Computed values

## fragmentation of an adsorbed star-shaped C4 cluster into adsorbed CCC and a carbon adatom on rhodium (211), star-C4: three bare carbon atoms around a fourth
harmonic transition-state theory on RPBE//rev-vdW-DF2 results
base-10 logarithm of the forward reaction rate constant in s⁻¹ at 200 °C: 8.8
base-10 logarithm of the forward reaction rate constant in s⁻¹ at 300 °C: 9.6
base-10 logarithm of the forward reaction rate constant in s⁻¹ at 400 °C: 10.1
base-10 logarithm of the per-site reverse rate constant in s⁻¹ at 300 °C and unit coverages: -1.2

## the reaction Ru(OH)F4* → RuF4* + OH* on Ru(0001)
harmonic transition-state theory on optB88-vdW//rev-vdW-DF2 results
remark: the same calculation in rev-vdW-DF2 missed its lab check on barriers
base-10 logarithm of the forward reaction rate constant in s⁻¹ at 200 °C: 9.5
base-10 logarithm of the forward reaction rate constant in s⁻¹ at 300 °C: 10.1
base-10 logarithm of the forward reaction rate constant in s⁻¹ at 400 °C: 10.6
base-10 logarithm of the per-site reverse rate constant in s⁻¹ at 300 °C and unit coverages: 7.1

## dissociation of adsorbed CH3OH into CH3O* and H* on Si-terminated NiSi2(111)
harmonic transition-state theory on r2SCAN+rVV10//rev-vdW-DF2 results
remark: the same calculation in rev-vdW-DF2 missed its lab check on barriers
base-10 logarithm of the forward reaction rate constant in s⁻¹ at 200 °C: 9.4
base-10 logarithm of the forward reaction rate constant in s⁻¹ at 300 °C: 10.0
base-10 logarithm of the forward reaction rate constant in s⁻¹ at 400 °C: 10.4
base-10 logarithm of the per-site reverse rate constant in s⁻¹ at 300 °C and unit coverages: -1.7
log10 of the fraction of gas-phase collisions with the surface that lead to reaction at 300 °C: -1.3

## the reaction cyclo[CH(SiH)CHCHCHCH]* → (Cp)* + SiH* on Si-terminated tetragonal MoSi2(112)
harmonic transition-state theory on RPBE//rev-vdW-DF2 results
remark: the surface itself rearranges; the saddle has no imaginary mode on a rigid slab
base-10 logarithm of the forward reaction rate constant in s⁻¹ at 200 °C: 12.4
base-10 logarithm of the forward reaction rate constant in s⁻¹ at 300 °C: 13.0
base-10 logarithm of the forward reaction rate constant in s⁻¹ at 400 °C: 13.1
base-10 logarithm of the per-site reverse rate constant in s⁻¹ at 300 °C and unit coverages: 12.0

## Mo(acac)2 + H → Mo(acac) + H(acac) (all species adsorbed on Mo(110)), Hacac: acetylacetone (enol), acac: acetylacetonate
harmonic transition-state theory on r2SCAN+rVV10//rev-vdW-DF2 results
remark: the same calculation in rev-vdW-DF2 missed its lab check on barriers; a lower path, on which other bonds change too, may exist; only an estimate, as no saddle converged
log10(k_f/s⁻¹) at 200 °C, per site at unit coverages: -24.0
log10(k_f/s⁻¹) at 300 °C, per site at unit coverages: -17.5
log10(k_f/s⁻¹) at 400 °C, per site at unit coverages: -12.9
base-10 logarithm of the per-site reverse rate constant in s⁻¹ at 300 °C and unit coverages: -1.4

## reaction Mo(NH)* → Mo* + NH* on Mo/N-terminated β-Mo2N(001)
harmonic transition-state theory on rev-vdW-DF2 results
remark: this method missed its lab check on barriers; the program warned about an electronic state; the saddle has no imaginary mode on a rigid slab; the barrier may be too low, as DFT didn't follow the whole path
base-10 logarithm of the forward reaction rate constant in s⁻¹ at 200 °C: 2.5
base-10 logarithm of the forward reaction rate constant in s⁻¹ at 300 °C: 4.2
base-10 logarithm of the forward reaction rate constant in s⁻¹ at 400 °C: 5.3

## cyclo[CCH2CH2CHCHCH2CH2CH]* + * → cyclo[CCH2CH2CHCCH2CH2CH]* + H* over Ir(111)
harmonic transition-state theory on rev-vdW-DF2 results
remark: this method missed its lab check on barriers
base-10 logarithm of the forward reaction rate constant in s⁻¹ at 200 °C: 12.6
base-10 logarithm of the forward reaction rate constant in s⁻¹ at 300 °C: 12.7
base-10 logarithm of the forward reaction rate constant in s⁻¹ at 400 °C: 12.7
base-10 logarithm of the per-site reverse rate constant in s⁻¹ at 300 °C and unit coverages: 7.1

## SiOC(CH3)(CHC(CH3)(O))* → acac* + Si* on the Co(0001) surface, acac: acetylacetonate
harmonic transition-state theory on rev-vdW-DF2 results
remark: this method missed its lab check on barriers
base-10 logarithm of the forward reaction rate constant in s⁻¹ at 200 °C: 8.5
base-10 logarithm of the forward reaction rate constant in s⁻¹ at 300 °C: 9.2
base-10 logarithm of the forward reaction rate constant in s⁻¹ at 400 °C: 9.6
base-10 logarithm of the per-site reverse rate constant in s⁻¹ at 300 °C and unit coverages: 9.7

## reaction AlH(acac)* → Al(acac)* + H* on Al-terminated θ-CuAl2(001), acac: acetylacetonate
harmonic transition-state theory on optB88-vdW//rev-vdW-DF2 results
remark: the same calculation in rev-vdW-DF2 missed its lab check on barriers; the surface itself rearranges
base-10 logarithm of the forward reaction rate constant in s⁻¹ at 200 °C: 1.8
base-10 logarithm of the forward reaction rate constant in s⁻¹ at 300 °C: 3.8
base-10 logarithm of the forward reaction rate constant in s⁻¹ at 400 °C: 5.2
base-10 logarithm of the per-site reverse rate constant in s⁻¹ at 300 °C and unit coverages: 9.1

## dissociation of adsorbed HCHO into adsorbed CH2 and O on Cu(111)
harmonic transition-state theory on rev-vdW-DF2 results
remark: this method missed its lab check on barriers
base-10 logarithm of the forward reaction rate constant in s⁻¹ at 200 °C: -0.3
base-10 logarithm of the forward reaction rate constant in s⁻¹ at 300 °C: 1.9
base-10 logarithm of the forward reaction rate constant in s⁻¹ at 400 °C: 3.5
base-10 logarithm of the per-site reverse rate constant in s⁻¹ at 300 °C and unit coverages: 5.4
log10 of the fraction of gas-phase collisions with the surface that lead to reaction at 300 °C: -12.5

## CH3Br* → CH3* + Br* on the Si-terminated tetragonal WSi2(112) surface
harmonic transition-state theory on RPBE//rev-vdW-DF2 results
base-10 logarithm of the forward reaction rate constant in s⁻¹ at 200 °C: 5.9
base-10 logarithm of the forward reaction rate constant in s⁻¹ at 300 °C: 7.0
base-10 logarithm of the forward reaction rate constant in s⁻¹ at 400 °C: 7.7
base-10 logarithm of the per-site reverse rate constant in s⁻¹ at 300 °C and unit coverages: -13.2
log10 of the fraction of gas-phase collisions with the surface that lead to reaction at 300 °C: -8.4

## elementary step Ta(NH2)F5(ad) → TaF5(ad) + NH2(ad) on ε-TaN(10-11) terminated by N atoms
harmonic transition-state theory on RPBE//rev-vdW-DF2 results
remark: a bond is so stretched that an adsorbate may be little more than its pieces; the barrier may be far too high, as the path may not begin at the reactant's lowest pose
base-10 logarithm of the forward reaction rate constant in s⁻¹ at 200 °C: 8.5
base-10 logarithm of the forward reaction rate constant in s⁻¹ at 300 °C: 9.5
base-10 logarithm of the forward reaction rate constant in s⁻¹ at 400 °C: 10.3

## the reaction Hf(HBr)NBr* → HfNBr* + HBr* on Hf/N-terminated HfN(100)
harmonic transition-state theory on optB88-vdW//rev-vdW-DF2 results
remark: the same calculation in rev-vdW-DF2 missed its lab check on barriers; the program warned about an electronic state; freeing the products takes more than this barrier; a reactant or product has no intact minimum; further bonds break past the saddle
base-10 logarithm of the forward reaction rate constant in s⁻¹ at 200 °C: 9.9
base-10 logarithm of the forward reaction rate constant in s⁻¹ at 300 °C: 10.4
base-10 logarithm of the forward reaction rate constant in s⁻¹ at 400 °C: 10.8

## reaction Ti(N(CH3)2)3* → Ti(N(CH3)2)2* + N(CH3)2* on Si-terminated C49-TiSi2(021) (axes a < c < b)
harmonic transition-state theory on rev-vdW-DF2 results
remark: this method missed its lab check on barriers
base-10 logarithm of the forward reaction rate constant in s⁻¹ at 200 °C: 11.2
base-10 logarithm of the forward reaction rate constant in s⁻¹ at 300 °C: 11.5
base-10 logarithm of the forward reaction rate constant in s⁻¹ at 400 °C: 11.7
base-10 logarithm of the per-site reverse rate constant in s⁻¹ at 300 °C and unit coverages: 5.7

## *SiCl3OCH(CH2N(CH3)2)(CH3) → *SiCl2OCH(CH2N(CH3)2)(CH3) + *Cl on δ-Ni2Si(100) (Ni-term., b < a < c)
harmonic transition-state theory on RPBE//rev-vdW-DF2 results
remark: it probably has a faster way to split; DFT didn't follow the whole path
base-10 logarithm of the forward reaction rate constant in s⁻¹ at 200 °C: 6.0
base-10 logarithm of the forward reaction rate constant in s⁻¹ at 300 °C: 7.1
base-10 logarithm of the forward reaction rate constant in s⁻¹ at 400 °C: 7.8
base-10 logarithm of the per-site reverse rate constant in s⁻¹ at 300 °C and unit coverages: -2.2
log10 of the fraction of gas-phase collisions with the surface that lead to reaction at 300 °C: -12.5

## CH2NH2* dissociation to CH2NH* + H* on the CoSi(100) surface exposing both Co and Si
harmonic transition-state theory on RPBE//rev-vdW-DF2 results
base-10 logarithm of the forward reaction rate constant in s⁻¹ at 200 °C: 0.0
base-10 logarithm of the forward reaction rate constant in s⁻¹ at 300 °C: 2.3
base-10 logarithm of the forward reaction rate constant in s⁻¹ at 400 °C: 4.0
base-10 logarithm of the per-site reverse rate constant in s⁻¹ at 300 °C and unit coverages: 2.2